crystal	space group	case	theory	remark	specific surface energy [J m-2]
(110) monoclinic Ca2NbN3 surface	C2/c, no. 15	10.8 Å film	DFT-PBEsol	-	1.27
(001) orthorhombic SrMg2Pt surface	Cmcm, no. 63	16.2 Å film	vdW-DF-C09	doubtful: it includes the strain energy of another functional's geometry	1.02